First-principles data

Calculations on a (001)-oriented surface of Al₂LiSbTe₂ in I4̄m2 with r2SCAN+rVV10 (remark: may be polar) yield a surface energy γ of 0.91 J/m^2.
With r2SCAN meta-GGA, we obtain for a (110)-oriented surface of layered perovskite MoO₄Sr₂ in I4/mmm a surface energy γ of 1.10 J/m^2.
With r2SCAN+rVV10, we obtain for a (111)-oriented surface of AlBe₃Cu₃SiTe₈ in P4̄ (remark: may be polar) a surface energy γ of 0.64 J/m^2.
Calculations on a (100)-oriented surface of chalcopyrite As₂BeGe with r2SCAN meta-GGA yield a surface energy γ of 0.98 J/m^2.
With r2SCAN+rVV10, we obtain for a (101)-oriented surface of Br₁₈Cs₆Pb₅Tl in P1̄ a surface energy γ of 0.23 J/m^2.
With r2SCAN meta-GGA, we obtain for a (121̄)-oriented surface of As₇Be₈EuNa₇O₃₂Si in C2 (remark: may be polar) a surface energy γ of 0.85 J/m^2.
Calculations on a (311)-oriented surface of Hf₂LiMg₂N₆Ta in Fddd with r2SCAN meta-GGA yield a surface energy γ of 1.44 J/m^2.
With DFT (PBEsol), we obtain for a (111)-oriented surface of HfZn in Cmcm a surface energy γ of 1.73 J/m^2.
Calculations on a (001)-oriented surface of O₁₄Sc₇Y₃ in Cm with DFT (PBEsol) yield a surface energy γ of 1.06 J/m^2.
Calculations on a (111)-oriented surface of TaTiW₂ in Fm3̄m with r2SCAN meta-GGA yield a surface energy γ of 3.19 J/m^2.
Calculations on a (101̄2)-oriented surface of KO₆TeV in P3̄1c with r2SCAN meta-GGA yield a surface energy γ of 0.43 J/m^2.
Calculations on the (331) surface of ZrNi4Cd in F-43m (no spin) with r2SCAN meta-GGA yield a surface energy γ of 2.19 J/m^2.
Calculations on a (211)-oriented surface of Ag₂BaGeS₄ in I4̄2m with r2SCAN meta-GGA yield a surface energy γ of 0.48 J/m^2.
With r2SCAN+rVV10, we obtain for the (110) surface of Cs3Ga7Si6Sb4 in F-43m a surface energy γ of 0.75 J/m^2.
With r2SCAN meta-GGA, we obtain for the (100) surface of RhBiSb in P21/c a surface energy γ of 0.77 J/m^2.
With r2SCAN meta-GGA, we obtain for a (120)-oriented surface of HfSi₂Tc in Pbam a surface energy γ of 2.10 J/m^2.